[HSE06] tetragonal BaPbTa₂O₆ (space group P4/mmm, #123): DOS near EF (about ±0.2 eV) = 0.213 states/eV per atom
[OFR2] tetragonal AgCu (space group P4/mmm, #123), uniaxial [110] strain of -1.5%: DOS near EF (about ±0.2 eV) = 0.282 states/eV per atom, mean magnitude of the group velocity on the Fermi surface = 10.07 10⁵ m/s, E(ε) − E(0) = 0.752 meV/atom, uniaxial stress σ (positive in tension) = -1.004 GPa
[r2SCAN] Fe4Pt3Ni (space group C2/m): DOS near EF (about ±0.2 eV) = 0.571 states/eV per atom, spin polarization near the Fermi level = -57.67 %, maximum local spin moment = 3.264 Bohr magnetons
[rVV10] monoclinic ordered LaAl₀.₇₅Ga₀.₂₅ (space group C2/m, #12): DOS near EF (about ±0.2 eV) = 0.537 states/eV per atom
[r2SCAN] rhombohedral BaPdCuGa (space group R3m, #160): DOS near EF (about ±0.2 eV) = 0.609 states/eV per atom, GH = 20.43 GPa, aggregate Young's modulus Y (VRH) = 54.76 GPa, stiffness matrix element C11 = 112.8 GPa, stiffness matrix element C12 = 52.01 GPa, stiffness matrix element C13 = 27.19 GPa
[PBEsol] MnCo2Pb (space group Fm-3m), +1.5% uniaxial strain along [001]: DOS near EF (about ±0.2 eV) = 0.408 states/eV per atom, mean magnitude of the group velocity on the Fermi surface = 4.892 10⁵ m/s, maximum local spin moment = 3.191 Bohr magnetons, E(ε) − E(0) = 0.974 meV/atom, uniaxial stress σ (positive in tension) = 1.500 GPa
[r2SCAN] PtSn (space group Pm-3m): DOS near EF (about ±0.2 eV) = 0.498 states/eV per atom, mean magnitude of the group velocity on the Fermi surface = 7.736 10⁵ m/s, energy relative to the P63/mmc phase = 449.9 meV/atom
[r2SCAN+rVV10] Hf2ZrCo (space group Cmc21), -0.8% uniaxial strain along [100]: DOS near EF (about ±0.2 eV) = 1.168 states/eV per atom
[r2SCAN] rhombohedral Ti₂Ag₅ (space group R3̄m, #166), P = 3 GPa: DOS near EF (about ±0.2 eV) = 0.538 states/eV per atom
[rev-vdW-DF2] tetragonal Sr₄Au₃Sb (space group I4/mmm, #139), (001) plane strained biaxially by +2%: DOS near EF (about ±0.2 eV) = 0.558 states/eV per atom
[PBEsol] V2Au3 (space group I4/mmm), on the lattice of Nb2Au3: DOS near EF (about ±0.2 eV) = 1.114 states/eV per atom
[r2SCAN] Ca6IrO (space group P-31m) (remark: doubtful: the average over energy may be far from the value at the Fermi level itself, and can even change the other way): DOS near EF (about ±0.2 eV) = 0.606 states/eV per atom
[r2SCAN] cubic Pb₂CrWO₆ (space group Fm3̄m, #225), uniaxial [110] strain of +1.6%: DOS near EF (about ±0.2 eV) = 0.219 states/eV per atom, spin polarization near the Fermi level = -99.90 %, maximum local spin moment = 2.584 Bohr magnetons, E(ε) − E(0) = 1.744 meV/atom, uniaxial stress σ (positive in tension) = 3.059 GPa
[LDA] trigonal AgAuNiSn (space group P3m1, #156) (remark: doubtful: it relaxed to a cell whose proportions differ from the given one's by over 8%): DOS near EF (about ±0.2 eV) = 0.426 states/eV per atom, mean magnitude of the group velocity on the Fermi surface = 5.759 10⁵ m/s
[PBEsol] tetragonal Fe₄Pd₃Ni (space group I4/mmm, #139), (001) plane strained biaxially by +1.6%: DOS near EF (about ±0.2 eV) = 0.687 states/eV per atom, spin polarization near the Fermi level = -60.91 %, maximum local spin moment = 2.840 Bohr magnetons, E(ε) − E(0) = 5.616 meV/atom, mean in-plane stress (negative in compression) = 4.449 GPa
[LDA+SOC] tetragonal MgPt₅Pd₂ (space group I4/mmm, #139): DOS near EF (about ±0.2 eV) = 1.011 states/eV per atom
[OFR2] Ni3In (space group P63/mmc), no spin: DOS near EF (about ±0.2 eV) = 1.389 states/eV per atom, relative energy E_rel (FM-initialized state taken as zero) = 6.29 meV per Ni atom
[EV93] hexagonal FeCoGa (space group P6₃/mmc, #194): DOS near EF (about ±0.2 eV) = 0.669 states/eV per atom, spin polarization near the Fermi level = -34.20 %, maximum local spin moment = 2.525 Bohr magnetons
[rev-vdW-DF2] hexagonal titanium diselenide (space group P6₃mc, #186), P = 2 GPa (remark: doubtful: the average over energy may be far from the value at the Fermi level itself, and can even change the other way): DOS near EF (about ±0.2 eV) = 0.357 states/eV per atom
[r2SCAN] YCo3B2 (space group P6/mmm): DOS near EF (about ±0.2 eV) = 0.515 states/eV per atom
[SG4] GaSb (space group Fm-3m): DOS near EF (about ±0.2 eV) = 0.528 states/eV per atom, mean magnitude of the group velocity on the Fermi surface = 11.99 10⁵ m/s
[rVV10] trigonal carbon ditelluride (space group P3̄m1, #164): DOS near EF (about ±0.2 eV) = 0.698 states/eV per atom, mean magnitude of the group velocity on the Fermi surface = 6.140 10⁵ m/s, energy relative to the Pa3̄ phase = 245.1 meV/atom
[LDA] tetragonal Zn₂PbSe₄ (space group I4̄2m, #121), fixed Zn₂SnSe₄ cell: DOS near EF (about ±0.2 eV) = 0.094 states/eV per atom
[r2SCAN+rVV10] orthorhombic Pd₆CoAl₂ (space group Fmmm, #69) (remark: not the ground state): DOS near EF (about ±0.2 eV) = 0.440 states/eV per atom, spin polarization near the Fermi level = -28.43 %, maximum local spin moment = 2.037 Bohr magnetons
[PBEsol] trigonal Ru₇RhNi₂ (space group P3m1, #156): DOS near EF (about ±0.2 eV) = 1.004 states/eV per atom
[vdW-DF3-opt1] Sr2IrNi (space group R3m): DOS near EF (about ±0.2 eV) = 1.316 states/eV per atom, mean magnitude of the group velocity on the Fermi surface = 2.140 10⁵ m/s
[HSE06] SrCu (space group R-3m): DOS near EF (about ±0.2 eV) = 0.458 states/eV per atom, mean magnitude of the group velocity on the Fermi surface = 5.437 10⁵ m/s
[PBEsol] Ti6Cd2C (space group Fm-3m): DOS near EF (about ±0.2 eV) = 1.410 states/eV per atom, spin polarization near the Fermi level = 10.83 %, maximum local spin moment = 0.122 Bohr magnetons
[r2SCAN] cubic LiZrCu₄ (space group F4̄3m, #216): DOS near EF (about ±0.2 eV) = 0.548 states/eV per atom
[PBEsol] orthorhombic Pt₃Hg₅ (space group Cmmm, #65): DOS near EF (about ±0.2 eV) = 0.284 states/eV per atom
[r2SCAN] MoTe2, sheet, +0.8% biaxial strain in its plane: DOS near EF (about ±0.2 eV) = 0.145 states/eV per atom, E(ε) − E(0) = 1.614 meV/atom, mean in-plane 2D stress (positive = tensile) = 0.957 N/m
[r2SCAN+SOC] hexagonal Ti₂Sn (space group P6₃/mmc, #194), +3.6% shear, axes [11̄00] and [0001] (remark: doubtful: the average over energy may be far from the value at the Fermi level itself, and can even change the other way): DOS near EF (about ±0.2 eV) = 0.486 states/eV per atom